ScRuNiSi2 [#119] / DFT-LDA / density of states within about 0.4 eV of the Fermi level 0.497 states/eV per atom
AgCu7 [#10], gold substituting for copper (site 5 of 5), 1 out of 28 / r2SCAN meta-GGA / density of states within about 0.4 eV of the Fermi level 0.280 states/eV per atom